Calculated properties

gas-phase reaction BiMe2(SMe) → BiMe2 + SMe | PBE0-D3(BJ) | Bi-S bond length to the leaving ligand in the reactant: 2.518 Å | total Mayer-Wiberg bond order to the leaving ligand: 0.93 | inverse compliance constant of the breaking bond: 159 N/m | Bader fragment charge of the leaving ligand before dissociation: -0.40 e | De (frozen fragment geometries): 245 kJ/mol